DFT results

At the r²SCAN+rVV10 level, the reaction Al-O + H2O → Al-OH + H-O of one molecule with one Al-O bond in vitreous Al₂SiO₅ (one typical site with d(Al–O) = 1.87 Å, CN(attacked Al) = 5 O, CN(leaving O) = 4 Al, ∠Al–O–Al = 84°, 123° and 138° to this bond) (remark: this method missed its lab check on reaction energies; a learned potential made the glass; other bonds change too; the search is unsure in glasses with a metal) shows an overall reaction energy from the free gas molecule and guest-free glass to the product (negative if downhill) of 0.56 eV.
At the r²SCAN+rVV10 level, a chlorine dopant on a selenium site (ClSe) in monoclinic As₂Se₃ (4e Wyckoff site, 2 As neighbours, mean distance 2.41 Å) shows a Q_Bader(Cl), q = +1 of -0.48 e, a Q_Bader(Cl), q = 0 of -0.50 e and a Q_Bader(Cl), q = -1 of -0.50 e.
According to PBEsol, La₃MgBi₅ [P6₃/mcm] (cell and coordinates from the r²SCAN meta-GGA) (remark: without dispersion, so weakly bound layers or chains may lie too far apart) has an a-axis ρ₀λ figure of merit in the constant-mean-free-path approximation of 38.7 ×10⁻¹⁶ Ω m², a ρ₀λ product along c (constant mean free path approximation) of 22.9 ×10⁻¹⁶ Ω m² and a ρ·λ (constant-MFP model, with ρ taken as 3/Tr σ) of 31.4 ×10⁻¹⁶ Ω m².
At the B2GP-PLYP-D3(BJ)//ωB97X-D3(BJ) level, dissociative ionization of gaseous AlCl₂(AsH₃) to AlCl₂⁺ + AsH₃ + 2e⁻ by electron impact (remark: not checked against measurements) shows a thermodynamic threshold (T = 0 K) of 8.25 eV.
According to r²SCAN+rVV10, a single Ru adatom on Mo(110) with Pd in a quarter of its top layer (remark: this method missed its lab check on metal adatoms; the added element's arrangement is assumed) has an adatom adsorption energy, E_ads = E(slab+atom) − E(slab) − E(atom) of -6.080 eV.
According to PBEsol, Gd-doped monoclinic ZrO₂ (P21/c) with Gd on 6.25% of cation sites and charge-compensating vacancies on 1.56% of O sites (film constrained in plane to the (001) net of the polar phase, biaxially strained by -1%, own lowest-energy orientation, alloy modeled by one Zr₃₀Gd₂O₆₃ SQS) (remark: not checked against measurements) has a pseudocubic lattice parameter, shortest axis of 5.026 angstrom, a median of the three pseudocubic lattice parameters of 5.210 angstrom and a longest pseudocubic lattice parameter of 5.367 angstrom.
At the optB88-vdW level, Cl2 adsorbed on bare C54-TiSi2(001) (coverage 0.64 per nm², reacted: split into 2 × Cl (on Ti), 1 Cl-Cl bond opened) (remark: not checked against measurements; the thin slab distorts; the surface is metastable, as it has a lower form) shows an energy change on reactive adsorption of the gas-phase molecule (negative if exothermic) of -5.79 eV.
At the r²SCAN level, the 90° (7̄ 4̄ 5)/(1 2̄ 1) asymmetric grain boundary in θ-CuAl₂ shows a radius of the largest empty sphere, measured to the nearest nucleus of 2.24 angstrom.
According to RPBE, the Ru vacancy on Os₂Al₃-structured Ru₂Al₃(101) with Al termination (without reconstruction, thermodynamically most stable termination) (remark: the same calculation in r2SCAN missed its lab check on pure metals' adatoms; its lowest form is Al vacancy plus Al on Ru's site; this ideal face wouldn't be stable in equilibrium; uses lower magnetic states in which it wasn't relaxed) has a migration barrier along [010] of 1.45 eV, an Ea of diffusion ∥ [010], formation energy included, stoichiometric crystal at 300 °C of 2.44 eV and a saddle-point energy for migration along [010] relative to the path's lowest metastable state of 1.41 eV.
According to RPBE//r²SCAN+rVV10, the reaction Zn(HCOO)2* → Zn vacancy + Zn(HCOO)2(g) at a top Zn atom (originally bonded to 4 Cl) on (100) facet of δ-ZnCl₂ (1.82 nm² slab cell) (remark: not checked against measurements) has an energy required for desorption of the etch product of 1.28 eV.
According to r²SCAN, an extra Cu atom in amorphous Hf2Si2O5N2 (charge +1, mean over cells) (remark: not checked against measurements; a learned potential made the glass) has a barrier to diffuse 10 Å from its lowest-energy site of 1.61 eV.
At the RPBE//r²SCAN+rVV10 level, the reaction SiH2(g) → SiH2* (addition to dangling bonds; the Si atom bridges the two sites) at the two atoms of the upper terrace's last dimer (bare Si and bare Si) on clean stepped Si(001)-2×1 with rebonded SB steps (in-plane supercell area 4.73 nm²) (remark: not checked against measurements; a structure isn't fully relaxed; the steps were kept buckled, though a level form with spins is lower in some methods) shows an energy change on going from the separated reactants to the product of -3.05 eV.
According to r²SCAN+rVV10, P21/c HfO₂ with 3.12% of the cations replaced by Al and 3.12% by Ta (cell and ions relaxed to zero stress, single Hf₃₀AlTaO₆₄ SQS cell) has a lattice parameter β of the monoclinic cell of 99.1 degrees and a cell volume divided by the number of cation sites of 34.02 Å3.
At the r²SCAN level, an O atom (neighbours Ga at 1.96 Å (which has 5 O), In at 2.07 Å (5 O), In at 2.12 Å (4 O); H at 2.26 Å; 2.26 Å from the defect) at interstitial H (charge 0; as H on metal; nearest metals Zn at 1.8 Å, Zn at 1.8 Å, In at 2.7 Å, Ga at 2.9 Å and In at 3.1 Å) in amorphous InGaZnO₄ with a low mass density of 4.75 g cm⁻³ (remark: a learned potential made the glass; the structure isn't a minimum in HSE06; this form is never the stable one in HSE06) shows a s-projected atomic spin population (PAW sphere) of 0.004 electrons and a p spin population ρp inside the atom's PAW sphere of 0.103 electrons.
At the r²SCAN level, an O atom (bonded to 3 Ga; 3.29 Å from the defect) at an O vacancy holding one H (charge +1; as H on metal; the missing O was bonded to 3 Ga; nearest metals Ga at 1.8 Å, Ga at 1.9 Å, Ga at 2.4 Å, Ga at 3.3 Å and Ga at 3.6 Å) in amorphous-phase Ga₂O₃ (remark: such values missed their lab check; a learned potential made the glass) shows a ¹⁷O quadrupolar coupling constant C_Q of 5.53 MHz and an electric field gradient asymmetry parameter of 0.29.
At the HSE06 level, an yttrium dopant on a silicon site (YSi) in zinc-blende SiGe (ordered alloy, ground-state structure in each charge state) (remark: not checked against measurements) shows a thermodynamic transition level ε(0/-1) relative to the valence band maximum at a hydrostatic volumetric strain of -1.5% of 0.303 eV, a thermodynamic transition level ε(0/-1) relative to the valence band maximum at a hydrostatic volumetric strain of +1.5% of 0.363 eV and a (0/-1) charge transition level above the VBM at +1% strain under uniaxial stress along [110], most favorable defect orientation of 0.291 eV.
According to scalar-relativistic r²SCAN, the sodium–iodine neutral-atom pair in isolation (lowest electronic state found, positive when I carries the partial positive charge) has a μ(R = 0.2 Å) of -2.24 D, a μ(R = 0.25 Å) of 2.17 D, a μ(R = 0.3 Å) of 1.82 D, a μ(R = 0.35 Å) of 0.51 D, a μ(R = 0.4 Å) of -1.80 D and a μ(R = 0.45 Å) of -1.26 D.
According to r²SCAN+rVV10, initially bare Ni(100), after adsorbing 4.2 S per nm² (0.96 nm² cell) has a mean net atomic charge (Bader) of added S with 4 Ni neighbours of -0.58 e and a mean S-Ni bond length for added S bonded to 4 Ni of 2.189 angstrom.
According to r²SCAN-D4//PBE0-D3(BJ), gaseous Os(CO)3 has a singlet–triplet splitting, ET − ES of 36.2 kJ mol⁻¹.
At the transition-state theory on rev-vdW-DF2//r²SCAN+rVV10 (no better than guessing on published processes) level, the initial uptake of bis(ethylcyclopentadienyl)ruthenium after the inhibitor aniline (100 Pa; a full layer wherever it stays) on bare Ru(0001) versus methylated amorphous SiO2 (a model of SiOCH), with 2.8 Si-CH3 and 1.4 OH per nm² (precursor at 10 Pa) (remark: this method missed its lab check on sticking probabilities; first steps on ideal surfaces, not a film's selectivity; one patch of a glass that a learned potential made; the limits are for a further step that takes 1 s or no time; the slab may have a lower form; this approach missed its lab check on selectivity; uptake on Ru(0001) may be too high; uptake on SiOCH is rough) shows a log10 uptake-rate ratio, Ru(0001) over SiOCH, at 150 °C (lower bound) of 19.1 and an upper end of the range of log10(rate on Ru(0001) / rate on SiOCH) for uptake at 150 °C of 22.0.
At the HSE06 (partly with r²SCAN force constants) + T-matrix and Boltzmann transport level, N on P's site in zinc-blende GaP [F-43m] (neutral, 1e20 defects/cm³) (remark: the same calculation in r2SCAN missed its lab check) shows a mean inverse phonon lifetime at 0.5 THz from defect-induced force-constant changes alone of 0.0011 ns⁻¹, a mean inverse phonon lifetime at 1 THz from defect-induced force-constant changes alone of 0.025 ns⁻¹, a mean inverse phonon lifetime at 1.5 THz from defect-induced force-constant changes alone of 0.22 ns⁻¹, a mean inverse phonon lifetime at 2 THz from defect-induced force-constant changes alone of 1.3 ns⁻¹ and a mean inverse phonon lifetime at 3 THz from defect-induced force-constant changes alone of 21 ns⁻¹.
At the PBEsol ΔSCF on r²SCAN+rVV10 geometries level, a C atom (in C8H14HfNO; bonded to H, 2 C and Hf; one of 5 alike) of the adsorbed product of the step O-Hf(C5H5)(NMe2)2* + MeOH → O-Hf(C5H5)(NMe2)(OMe)* + HNMe2 (earlier: HfCp(NMe2)3 binds at O-H and loses NMe2 as HNMe2) on α-cristobalite SiO₂(101) slab with single (Q3) silanols at a coverage of 4.9 nm⁻² (adsorbed at an areal density of 0.61/nm²) (remark: not checked against measurements; the product may have lower forms) shows a C 1s ΔBE relative to C bound to H, 2 C and Hf in gaseous CpHf[N(CH3)2]3 of 0.33 eV.
According to r²SCAN, the boron-beryllium pair (BAl–BeAl) in 2H-AlN (charge state -1, C1 symmetry) has a mean B–N distance (defect B to 2 N neighbours) of 1.646 angstrom, a mean Be–N distance (defect Be to 2 N neighbours) of 1.797 angstrom and a total spin magnetic moment of 0 μ_B.
According to LAK on r²SCAN geometries, an O atom (bonded to 2 In and 1 Ga; 2.66 Å from the defect) at an O vacancy (charge 0; the missing O was bonded to 2 In and 2 Zn; nearest metals Zn at 1.6 Å, Zn at 1.9 Å, In at 2.1 Å, In at 2.5 Å and Ga at 3.4 Å) in a-InGaZnO (In:Ga:Zn = 2:1:1) (remark: such values missed their lab check; a learned potential made the glass) has a ¹⁷O quadrupolar coupling constant C_Q of 5.42 MHz.
According to ωB97M-V/C-PCM//B3LYP-D4, the wet-chemical oxidation of the silicon–germanium bond in SiH₂(OH)–Ge(SiH₃)₃ (SiGe cluster model) by aqueous peracetic acid (reactants plus 3 explicit H2O, etchant conc. 1 M, multistep oxidative route) (remark: this method missed its lab check; the change with temperature is unreliable; ωB97M-V's barriers for Ge and SiGe are far above those from measured etch rates) has a log₁₀(k_TST/s⁻¹) per bond (80 °C, [etchant] = 1 M) of -1.5.
At the RPBE-D3//r²SCAN+rVV10 level, EtNH2 adsorbed on bare Ge(100), with buckled dimers (p(2×2)) (coverage 0.78 × 10¹⁴ cm⁻², molecular state) (remark: the same calculation in r2SCAN+rVV10 missed its lab check) shows an adsorption energy (negative if bound) of -1.17 eV.
At the scalar-relativistic LDA level, the boron–sulfur neutral-atom pair in isolation (ΔE = E_pair − ΣE_atom, lowest electronic state identified) (remark: not checked against measurements) shows a V(r = 0.3 Å) of 876.2 eV, a V(r = 0.35 Å) of 610.3 eV, a V(r = 0.4 Å) of 434.2 eV, a V(r = 0.45 Å) of 315.8 eV, a V(r = 0.5 Å) of 235.0 eV and a V(r = 0.6 Å) of 139.2 eV.
At the PBE0-D3(BJ)//ωB97X-D3(BJ) level, gaseous B(iPr)Cl2 (name: dichloro(isopropyl)borane) shows an IE_v of 10.50 eV and a first adiabatic ionization energy of 9.67 eV.
At the PBE0-D3(BJ)//ωB97X-D3(BJ) level, the gas-phase ion-pair formation e⁻ + ZnH(iPr) → Zn(iPr)⁺ + H⁻ + e⁻ (remark: not checked against measurements) shows a thermodynamic threshold (T = 0 K) of 9.24 eV.
According to HSE06 on r²SCAN geometries, a Ga atom (bonded to 4 O; 2.94 Å from the defect) at interstitial H (charge -1; as a hydroxyl; nearest metals Ga at 2.4 Å, In at 2.5 Å, In at 2.8 Å, Ga at 2.9 Å and Ga at 3.0 Å) in amorphous ternary oxide containing indium and gallium in a mole ratio of 1 to 2 (remark: such values missed their lab check; a learned potential made the glass; it may ionize in a larger cell; metals trap two of the electrons, and in HSE06 such forms are almost never as stable as charge +1) has a C_Q (e²qQ/h) of ⁷¹Ga of 11.0 MHz.
According to r²SCAN, the boron-carbon pair (B(C)–Cᵢ) in 4H-SiC [P6₃mc] (4H polytype, charge -1, Cs symmetry, local vibrational mode: the highest of 3 found about its light atoms, shared by the defect's C and B) has a change in harmonic wavenumber when the defect's boron-11 atom is replaced by boron-10 of 37.8 cm⁻¹ and a harmonic isotope shift ν(¹³C) − ν(¹²C) for substitution of the defect C atom of -21.7 cm⁻¹.
At the r²SCAN+rVV10//rev-vdW-DF2 level, the reaction Ir(C2H4)2Cp(g) + 1/2 H2(g) → Ir(s) + CpH(g) + 2 C2H4(g) (remark: this method missed its lab check, putting depositions too far uphill) shows an electronic energy of reaction of 0.06 eV, a Gibbs reaction energy at 200 °C, all gases at 1 bar each of -1.20 eV, a Gibbs reaction energy at 300 °C, all gases at 1 bar each of -1.46 eV and a Gibbs reaction energy at 400 °C, all gases at 1 bar each of -1.71 eV.